DFT results

According to LDA, Cd3Al3SbAs2Se3 (#8) has an electron effective mass of 0.08 m_e.
At the PBEsol level, In2HfO5 (#63) shows an electron effective mass of 0.32 m_e.
At the rev-vdW-DF2 level, LiCuGa2Se2S2 (#5) shows an electron effective mass of 0.15 m_e.
At the LDA level, LaAsO3 (#160) shows an electron effective mass of 1.03 m_e.
At the r2SCAN level, Rb4AuI2Cl (#10) (remark: doubtful) shows an electron effective mass of 0.92 m_e.
At the PBEsol level, MgCd2ZnSSe3 (#6) shows an electron effective mass of 0.11 m_e.
According to r2SCAN, HfSi4C5 (#156) has an electron effective mass of 0.97 m_e.
At the HSE06 level, LiZrRuBi (#216) shows an electron effective mass of 0.57 m_e.
According to OFR2, RbK2Cu3AsP (#160) (remark: doubtful) has an electron effective mass of 0.37 m_e.
According to r2SCAN, BaAg2GeS2Te2 (C2) has an electron effective mass of 0.56 m_e.
At the PBEsol level, La3BiO3 (#12) (remark: doubtful) shows an electron effective mass of 0.79 m_e.
At the LDA level, hafnium germanate (#47) shows an electron effective mass of 0.28 m_e.
According to r2SCAN+D3(BJ), BaSrTeBr2 (P2/m) (remark: doubtful) has an electron effective mass of 0.58 m_e.
According to r2SCAN+D3(BJ), InGa2AlO6 (#1) has an electron effective mass of 0.28 m_e.
According to PBEsol, BeCd4S4Se (#160) has an electron effective mass of 0.13 m_e.
According to LDA, TaIrGe (F-43m) has an electron effective mass of 0.27 m_e.
At the r2SCAN level, BeCd3Te3S (#8) shows an electron effective mass of 0.14 m_e.
According to HISS+SOC, InGa5B2N8 (#160) has an electron effective mass of 0.45 m_e.
At the HISS level, PbZn3Se2Te2 (#8) shows an electron effective mass of 0.22 m_e.
At the r2SCAN level, Rb2NaRhH6 (#164) shows an electron effective mass of 0.95 m_e.
According to PBEsol, NaAlPoTe (#46) has an electron effective mass of 0.26 m_e.
At the r2SCAN+D3(BJ) level, AgAuAl2O4 (#187) shows an electron effective mass of 0.56 m_e.
According to MS-B86bl, InGa2AsP2 (I-4m2) has an electron effective mass of 0.07 m_e.
At the MGGAC level, ScAsS2 (#1) shows an electron effective mass of 0.88 m_e.